First-principles data

monoclinic ordered Hf$_{0.5}$Zr$_{0.5}$S$_{2}$ [P2/m] / vdW-DF-cx (remark: doubtful: it includes the strain energy of another functional's geometry) / formation enthalpy -1.82 eV per atom
orthorhombic ordered Hf$_{0.5}$Zr$_{0.5}$SiO$_{4}$ [Imm2] / LAK (remark: doubtful: it includes the strain energy of another functional's geometry) / formation enthalpy -3.16 eV per atom